{"compound": "AgIn5Se8", "space_group": "P-42m, tetragonal", "method": "r2SCAN+rVV10 with HSE06 band edges", "p-type limit of EF − EV [eV]": 0.48, "depth of the n-type pinning level below EC [eV]": -0.11}
{"compound": "Sb2AsS2", "space_group": "C2/m", "system": "(10-1) surface, ending in S over Sb, from the bulk band edges", "method": "HSE", "electron affinity χ [eV]": 4.59}